Relaxed structures from a DFT study of Fe on Ga's site at the perfect basal screw dislocation in GaN (P63mc)

They can include metastable forms and reference structures, such as a clean host or a free molecule. Learned potentials proposed many of the starting structures, and made any amorphous part.

The defect in the dipole's cell (FeGa287N288, charge +1, net moment 4 μB), relaxed in r2SCAN:
576
Lattice="16.6421 -15.5336 1.5917 16.5744 15.5336 -1.592 0 0 12.7345" pbc="T T T"
N 23.27 7.428 -0.694
Ga 10.366 8.081 -0.626
N 12.208 7.451 -0.474
Ga 21.432 8.092 -0.515
N 21.438 10.042 -0.496
Ga 12.212 10.667 -0.489
N 21.424 4.869 -0.397
Ga 12.221 5.5 -0.414
N 17.739 7.459 -0.405
Ga 15.898 8.092 -0.397
N 15.901 10.042 -0.403
Ga 17.739 10.682 -0.397
N 15.906 4.864 -0.309
Ga 17.738 5.511 -0.316
N 17.734 12.631 -0.325
Ga 15.896 13.266 -0.302
N 12.206 2.264 -0.179
Ga 21.382 2.922 -0.217
N 17.722 2.273 -0.123
Ga 15.888 2.915 -0.137
N 15.926 -0.319 0.143
Ga 17.752 0.325 0.124
N 21.439 -0.328 0.223
Ga 12.24 0.318 0.184
N 3.858 2.275 0.206
Ga 29.732 2.915 0.181
N 17.766 -2.904 0.331
Ga 15.926 -2.269 0.304
Ga 23.243 0.328 0.326
N 25.977 2.248 0.324
N 12.244 -2.918 0.391
Ga 21.455 -2.281 0.431
N 10.429 -0.323 0.379
Ga 10.412 -2.266 0.533
N 23.295 -2.9 0.639
Ga 7.61 2.904 0.562
N 7.613 4.854 0.612
Ga 26.045 5.499 0.625
N 10.402 -5.501 0.65
Ga 23.306 -4.858 0.662
N 27.013 -5.498 0.939
Ga 6.7 -4.845 0.936
Ga 24.199 8.086 0.878
N 6.69 -2.893 0.963
Ga 24.2 2.902 1.024
N 24.215 4.845 0.977
Ga 9.444 5.489 0.967
N 9.432 7.443 0.952
Ga 27.022 -2.274 1.056
N 20.502 7.46 1.092
Ga 13.136 8.085 1.125
N 13.139 10.035 1.108
Ga 20.505 10.681 1.113
N 28.853 -2.916 1.198
Ga 4.854 -2.269 1.174
N 27.032 -0.322 1.201
N 9.394 2.249 1.246
N 13.149 4.86 1.202
Ga 20.496 5.515 1.197
N 14.977 7.453 1.195
Ga 18.661 8.097 1.179
N 18.665 10.046 1.186
Ga 14.977 10.674 1.191
Ga 6.644 0.352 1.317
N 18.664 4.871 1.281
Ga 14.982 5.503 1.27
N 14.975 12.625 1.274
Ga 18.659 13.268 1.275
N 4.837 -0.319 1.389
N 32.532 -0.317 1.447
Ga 28.848 0.316 1.4
N 20.459 2.269 1.408
Ga 13.135 2.912 1.404
Ga 18.637 2.922 1.449
Ga 1.147 0.328 1.476
N 14.97 2.27 1.47
N 14.986 -13.263 1.712
Ga 18.678 -12.612 1.748
N 18.68 -0.319 1.741
Ga 14.998 0.321 1.717
N 13.175 -0.323 1.791
Ga 20.5 0.332 1.764
N 28.8 2.262 1.762
Ga 4.793 2.926 1.839
N 18.696 -10.662 1.91
Ga 15.013 -10.03 1.915
N 15.007 -2.909 1.911
Ga 18.687 -2.27 1.916
Ga 26.981 2.913 1.929
N 13.173 -10.675 1.977
Ga 20.533 -10.022 1.999
N 15.005 -8.081 1.99
Ga 18.692 -7.44 2.009
N 18.695 -5.49 2.002
Ga 15.007 -4.858 1.994
N 20.526 -2.905 2.022
Ga 13.168 -2.271 1.957
N 24.29 -0.318 2.034
Ga 9.445 0.321 1.962
N 6.589 2.243 2.025
N 20.532 -8.073 2.097
Ga 13.167 -7.444 2.057
N 13.169 -5.498 2.074
Ga 20.535 -4.86 2.078
N 9.461 -8.09 2.23
N 9.463 -2.906 2.166
Ga 24.247 -2.269 2.239
N 26.992 4.851 2.17
Ga 6.663 5.488 2.194
Ga 24.236 -7.452 2.304
N 24.242 -5.495 2.273
Ga 9.47 -4.855 2.256
N 7.632 -5.496 2.505
Ga 26.081 -4.863 2.518
Ga 7.64 -2.254 2.545
N 23.269 7.442 2.493
N 26.071 -2.908 2.606
N 10.39 4.851 2.599
Ga 23.266 5.493 2.581
Ga 10.367 8.08 2.558
N 12.208 7.45 2.71
Ga 21.431 8.095 2.669
N 21.436 10.044 2.688
Ga 12.212 10.665 2.694
N 3.922 -2.902 2.764
Ga 29.781 -2.275 2.816
N 7.687 -0.311 2.757
Ga 26.055 0.312 2.803
N 23.19 2.234 2.753
Ga 10.379 2.908 2.837
N 21.43 4.874 2.785
Ga 12.222 5.499 2.77
N 17.74 7.458 2.779
Ga 15.899 8.091 2.787
N 15.902 10.041 2.781
Ga 17.74 10.681 2.787
N 15.908 4.864 2.876
Ga 17.74 5.51 2.868
N 17.736 12.631 2.859
Ga 15.898 13.265 2.882
N 2.075 -0.315 3.042
N 29.782 -0.323 2.975
Ga 3.901 0.34 3.029
N 12.207 2.264 3.006
Ga 15.892 2.915 3.048
Ga 21.395 2.926 2.954
Ga 31.609 0.32 3.057
N 17.726 2.273 3.064
N 17.751 -13.259 3.316
Ga 15.921 -12.619 3.321
N 15.927 -0.318 3.327
Ga 17.752 0.326 3.308
N 21.445 -0.322 3.402
Ga 12.24 0.318 3.368
N 3.857 2.275 3.389
Ga 29.745 2.913 3.363
N 15.934 -10.67 3.493
Ga 17.772 -10.026 3.507
N 17.766 -2.904 3.515
Ga 15.926 -2.268 3.488
Ga 23.25 0.34 3.478
N 26.001 2.246 3.517
N 21.462 -10.656 3.592
Ga 12.252 -10.03 3.595
N 17.768 -8.076 3.593
Ga 15.929 -7.442 3.582
N 15.931 -5.493 3.588
Ga 17.769 -4.855 3.585
N 12.245 -2.916 3.575
Ga 21.459 -2.277 3.611
N 10.43 -0.323 3.562
N 12.237 -8.083 3.656
Ga 21.464 -7.445 3.703
N 21.468 -5.49 3.685
Ga 12.243 -4.862 3.672
Ga 10.412 -2.266 3.716
Ga 7.61 2.904 3.746
Ga 10.399 -7.445 3.807
N 10.403 -5.497 3.834
Ga 23.307 -4.854 3.843
N 23.297 -2.896 3.819
N 7.613 4.854 3.796
Ga 26.054 5.499 3.804
N 23.301 -8.09 3.874
N 27.014 -5.5 4.122
Ga 6.7 -4.845 4.119
N 6.69 -2.892 4.147
N 9.431 7.444 4.136
Ga 24.203 8.093 4.061
Ga 27.024 -2.277 4.236
Ga 24.229 2.91 4.188
N 24.223 4.853 4.162
Ga 9.444 5.489 4.15
N 20.503 7.461 4.277
Ga 13.137 8.085 4.309
N 13.14 10.034 4.292
Ga 20.505 10.682 4.296
N 28.855 -2.919 4.381
Ga 4.854 -2.269 4.357
N 27.039 -0.328 4.38
N 9.393 2.249 4.43
N 13.151 4.86 4.387
Ga 20.501 5.516 4.378
N 14.978 7.452 4.379
Ga 18.662 8.097 4.363
N 18.665 10.045 4.37
Ga 14.978 10.673 4.374
Ga 6.644 0.352 4.501
N 18.669 4.87 4.465
Ga 14.985 5.502 4.455
N 14.976 12.624 4.458
Ga 18.659 13.268 4.459
N 4.837 -0.318 4.572
N 32.535 -0.318 4.632
Ga 28.854 0.313 4.582
N 20.477 2.274 4.594
Ga 13.139 2.912 4.589
Ga 18.65 2.922 4.631
Ga 1.149 0.328 4.66
N 14.976 2.271 4.657
N 14.998 -13.265 4.898
Ga 18.677 -12.612 4.931
N 18.687 -0.317 4.924
Ga 15.001 0.322 4.902
Ga 20.508 0.335 4.945
N 28.817 2.259 4.946
N 13.177 -0.321 4.976
Ga 4.793 2.927 5.022
N 18.695 -10.662 5.093
Ga 15.016 -10.03 5.099
N 15.008 -2.908 5.095
Ga 13.169 -2.27 5.141
Ga 18.69 -2.269 5.098
Ga 9.445 0.321 5.145
Ga 27.004 2.914 5.097
N 13.178 -10.675 5.16
Ga 20.533 -10.022 5.182
N 15.006 -8.081 5.174
Ga 13.169 -7.444 5.24
Ga 18.693 -7.44 5.192
N 18.696 -5.488 5.186
Ga 15.008 -4.857 5.178
N 20.529 -2.903 5.204
N 24.294 -0.313 5.216
N 6.588 2.243 5.208
N 20.532 -8.072 5.28
N 13.17 -5.498 5.258
Ga 20.536 -4.858 5.26
N 9.463 -2.904 5.349
N 9.464 -8.088 5.413
Ga 9.472 -4.851 5.439
Ga 24.249 -2.265 5.417
N 27 4.852 5.352
Ga 6.662 5.489 5.377
Ga 24.235 -7.451 5.487
N 24.242 -5.493 5.456
N 7.634 -5.491 5.689
Ga 26.081 -4.863 5.7
Ga 7.64 -2.253 5.729
N 23.271 7.449 5.676
Ga 10.366 8.082 5.741
N 26.071 -2.909 5.786
N 10.39 4.852 5.783
Ga 23.271 5.504 5.758
N 3.922 -2.901 5.949
N 7.687 -0.31 5.94
N 12.208 7.451 5.894
Ga 21.432 8.098 5.852
N 21.437 10.046 5.872
Ga 12.212 10.664 5.878
Ga 29.782 -2.277 5.999
Ga 26.059 0.309 5.969
N 23.201 2.235 5.959
Ga 10.379 2.908 6.02
N 21.438 4.878 5.97
Ga 12.221 5.5 5.953
N 17.742 7.456 5.964
Ga 15.9 8.091 5.971
N 15.902 10.04 5.965
Ga 17.74 10.681 5.97
N 17.735 12.631 6.043
Ga 21.411 2.933 6.14
N 15.913 4.863 6.061
Ga 17.745 5.508 6.052
Ga 15.897 13.264 6.066
N 2.076 -0.315 6.227
N 29.784 -0.326 6.16
Ga 3.901 0.34 6.213
Ga 31.611 0.319 6.241
N 12.206 2.264 6.189
Ga 15.902 2.914 6.234
N 17.745 2.274 6.254
N 17.755 -13.26 6.501
Ga 15.926 -12.619 6.506
N 15.933 -0.317 6.512
Ga 17.761 0.326 6.493
Ga 29.75 2.912 6.547
N 21.449 -0.32 6.586
Ga 12.24 0.319 6.552
N 3.858 2.275 6.574
N 15.935 -10.67 6.677
Ga 17.773 -10.025 6.691
N 17.769 -2.901 6.699
Ga 15.929 -2.268 6.671
N 10.43 -0.322 6.746
Ga 23.254 0.342 6.661
N 26.024 2.247 6.69
N 21.462 -10.656 6.775
Ga 12.259 -10.029 6.777
N 12.24 -8.083 6.839
N 17.769 -8.075 6.777
Ga 15.93 -7.442 6.766
N 15.932 -5.492 6.772
Ga 17.771 -4.854 6.769
N 12.245 -2.916 6.759
Ga 21.46 -2.275 6.793
Ga 21.464 -7.443 6.887
N 21.469 -5.487 6.869
Ga 12.244 -4.861 6.855
Ga 10.412 -2.265 6.9
Ga 7.609 2.905 6.929
Ga 10.403 -7.442 6.988
N 10.404 -5.495 7.018
Ga 23.308 -4.852 7.026
N 23.3 -2.89 7.001
N 7.613 4.855 6.979
Ga 26.069 5.508 6.982
N 23.301 -8.089 7.057
Ga 24.205 8.093 7.246
N 27.012 -5.497 7.307
Ga 6.701 -4.844 7.304
N 6.691 -2.891 7.331
Ga 24.288 2.95 7.32
N 24.234 4.871 7.341
Ga 9.444 5.49 7.333
N 9.431 7.444 7.319
Ga 27.023 -2.282 7.414
Ga 4.854 -2.268 7.541
N 20.504 7.461 7.46
Ga 13.136 8.086 7.493
Ga 18.662 8.097 7.547
N 13.138 10.036 7.477
Ga 20.505 10.683 7.48
N 28.854 -2.919 7.565
N 27.035 -0.331 7.554
N 9.393 2.25 7.613
N 13.15 4.86 7.569
Ga 14.984 5.503 7.636
Ga 20.506 5.518 7.561
N 14.977 7.453 7.562
N 18.666 10.046 7.554
Ga 14.977 10.674 7.558
N 14.974 12.624 7.642
Ga 18.659 13.269 7.643
Ga 6.644 0.352 7.684
N 18.677 4.868 7.652
N 4.837 -0.318 7.756
N 32.534 -0.319 7.818
Ga 1.148 0.328 7.845
Ga 28.853 0.307 7.763
N 14.973 2.271 7.835
N 20.522 2.276 7.8
Ga 13.138 2.913 7.77
Ga 18.664 2.921 7.824
N 15.001 -13.266 8.085
Ga 18.678 -12.612 8.116
N 18.698 -0.312 8.111
Ga 15.001 0.322 8.085
Ga 20.523 0.332 8.136
N 28.815 2.254 8.133
N 13.177 -0.322 8.159
Ga 4.793 2.927 8.206
N 13.179 -10.677 8.346
N 18.696 -10.662 8.277
Ga 15.017 -10.03 8.283
N 15.008 -2.908 8.278
Ga 13.17 -2.27 8.324
Ga 18.692 -2.267 8.283
Ga 9.445 0.321 8.329
Ga 27.01 2.908 8.271
Ga 20.533 -10.021 8.365
N 15.007 -8.081 8.358
Ga 13.169 -7.444 8.424
Ga 18.693 -7.439 8.376
N 13.17 -5.498 8.442
N 18.697 -5.487 8.369
Ga 15.008 -4.857 8.362
Ga 20.537 -4.856 8.444
N 20.533 -2.898 8.389
N 24.274 -0.294 8.417
N 6.589 2.244 8.392
N 20.533 -8.071 8.464
N 9.463 -2.904 8.533
N 26.999 4.84 8.536
N 9.468 -8.085 8.596
N 24.242 -5.491 8.639
Ga 9.473 -4.852 8.623
Ga 24.243 -2.264 8.601
Ga 6.663 5.489 8.561
Ga 24.236 -7.45 8.67
N 7.635 -5.491 8.874
Ga 26.08 -4.859 8.884
Ga 7.64 -2.253 8.913
Ga 23.278 5.497 8.945
N 23.27 7.442 8.859
Ga 10.366 8.082 8.924
N 26.068 -2.9 8.97
N 10.39 4.852 8.966
Ga 21.432 8.097 9.036
N 3.922 -2.901 9.133
N 7.687 -0.31 9.124
Ga 26.051 0.285 9.137
Ga 12.221 5.5 9.136
N 12.207 7.451 9.077
N 17.74 7.458 9.145
N 15.901 10.042 9.149
N 21.437 10.045 9.056
Ga 12.21 10.668 9.062
Ga 29.779 -2.276 9.183
N 23.268 2.273 9.226
Ga 10.379 2.908 9.203
N 15.909 4.864 9.242
N 21.442 4.88 9.16
Ga 17.742 5.51 9.233
Ga 15.899 8.092 9.153
Ga 17.74 10.682 9.154
N 17.734 12.631 9.227
Ga 15.896 13.265 9.25
N 29.777 -0.324 9.345
N 2.076 -0.315 9.411
Ga 3.901 0.34 9.397
Ga 31.607 0.319 9.426
N 12.206 2.264 9.371
N 17.731 2.274 9.426
Ga 15.894 2.916 9.412
Ga 21.395 2.953 9.372
N 17.754 -13.26 9.686
Ga 15.925 -12.619 9.693
N 15.931 -0.318 9.694
Ga 12.24 0.319 9.735
Ga 17.757 0.326 9.674
Ga 29.743 2.914 9.735
N 21.463 -0.31 9.781
N 3.858 2.275 9.758
N 15.936 -10.67 9.862
Ga 17.773 -10.026 9.875
N 12.245 -2.917 9.942
N 17.768 -2.902 9.881
Ga 15.928 -2.268 9.854
N 10.429 -0.322 9.93
Ga 23.284 0.289 9.932
N 25.947 2.251 9.857
N 21.462 -10.656 9.959
Ga 12.261 -10.031 9.962
N 12.238 -8.085 10.023
N 17.769 -8.076 9.96
Ga 15.93 -7.442 9.95
N 15.932 -5.492 9.955
Ga 12.244 -4.862 10.039
Ga 17.771 -4.854 9.952
Ga 21.46 -2.277 9.982
Ga 21.464 -7.444 10.07
N 21.469 -5.488 10.052
Ga 10.412 -2.265 10.084
Ga 7.61 2.905 10.113
N 23.302 -8.089 10.241
Ga 10.401 -7.444 10.175
N 10.403 -5.498 10.203
Ga 23.307 -4.854 10.21
N 23.3 -2.891 10.187
N 7.613 4.854 10.163
Ga 26.053 5.488 10.16
Ga 24.201 8.088 10.431
N 27.012 -5.496 10.489
Ga 6.701 -4.844 10.488
N 6.691 -2.892 10.515
N 24.217 4.801 10.517
Ga 9.444 5.49 10.517
N 9.431 7.444 10.503
Ga 27.017 -2.27 10.603
Fe 24.257 2.841 10.618
N 20.501 7.463 10.643
N 28.848 -2.913 10.748
Ga 4.854 -2.269 10.725
N 27.019 -0.309 10.741
N 14.976 7.454 10.745
Ga 13.135 8.087 10.676
Ga 18.659 8.099 10.73
N 13.138 10.037 10.658
N 18.665 10.046 10.737
Ga 14.976 10.675 10.741
Ga 20.505 10.681 10.664
N 9.393 2.25 10.796
N 13.149 4.86 10.752
N 18.666 4.872 10.832
Ga 14.983 5.503 10.82
Ga 20.496 5.522 10.752
N 14.972 12.626 10.825
Ga 18.659 13.268 10.826
N 4.837 -0.318 10.94
Ga 28.841 0.314 10.946
Ga 6.644 0.352 10.868
N 32.533 -0.318 11
Ga 1.147 0.328 11.028
N 14.971 2.271 11.018
N 20.461 2.272 10.961
Ga 13.136 2.913 10.953
Ga 18.635 2.924 11.001
N 14.994 -13.265 11.27
Ga 18.678 -12.612 11.3
N 13.176 -0.322 11.341
N 18.686 -0.318 11.292
Ga 14.999 0.322 11.267
Ga 20.505 0.333 11.32
N 28.776 2.265 11.305
Ga 4.794 2.926 11.39
N 13.178 -10.676 11.532
N 18.696 -10.662 11.461
Ga 15.017 -10.03 11.468
Ga 20.533 -10.022 11.549
N 15.006 -8.081 11.541
Ga 15.008 -4.858 11.545
N 15.007 -2.909 11.461
Ga 13.169 -2.271 11.508
Ga 18.688 -2.27 11.467
Ga 9.445 0.321 11.512
Ga 26.966 2.931 11.496
N 20.532 -8.072 11.647
Ga 13.168 -7.444 11.608
Ga 18.693 -7.44 11.56
N 13.17 -5.498 11.625
N 18.696 -5.489 11.553
Ga 20.536 -4.859 11.628
N 20.528 -2.903 11.57
N 24.287 -0.328 11.61
N 6.589 2.243 11.576
N 9.463 -2.905 11.717
N 26.987 4.86 11.721
Ga 6.663 5.489 11.744
N 9.461 -8.099 11.777
N 24.242 -5.492 11.824
Ga 9.471 -4.853 11.808
Ga 24.247 -2.281 11.797
Ga 24.236 -7.451 11.854
N 7.634 -5.496 12.057
Ga 26.082 -4.862 12.069
Ga 7.64 -2.253 12.096
N 10.39 4.852 12.149
Ga 23.261 5.474 12.131
N 26.074 -2.905 12.157
N 3.922 -2.902 12.316
N 7.687 -0.311 12.308
N 23.168 2.219 12.302
Ga 29.778 -2.272 12.367
Ga 26.051 0.311 12.359
Ga 10.379 2.908 12.386
N 29.774 -0.318 12.524
N 2.076 -0.315 12.594
Ga 3.901 0.34 12.58
Ga 31.605 0.321 12.607
N 17.752 -13.26 12.869
Ga 15.924 -12.618 12.876
N 15.935 -10.67 13.046
N 21.462 -10.656 13.143
Ga 12.254 -10.027 13.145
Ga 17.773 -10.026 13.058
N 17.769 -8.076 13.144
Ga 15.93 -7.442 13.134
N 15.931 -5.493 13.139
Ga 17.77 -4.856 13.136
N 12.237 -8.082 13.206
N 21.467 -5.491 13.236
Ga 12.242 -4.864 13.222
Ga 21.463 -7.445 13.254
N 23.302 -8.089 13.424
Ga 10.397 -7.45 13.358
